DFT results

Q: What does r2SCAN+rVV10 give for the ligand transfer O* + NbCl5 → O-NbCl4* + Cl*, which hands Cl to a top Si atom (originally bonded to 4 O) on amorphous SiO2 with a free OH coverage of 1.4 per nm² (1.45 nm² slab cell) (remark: one patch of a glass that a learned potential made; the site is in a strained three-membered ring; the surface is metastable, as it has a lower form)?
A: The d(Cl–Si) of the new bond in the product is 2.08 Å and the d(Nb–O) of the new bond in the product is 1.85 Å.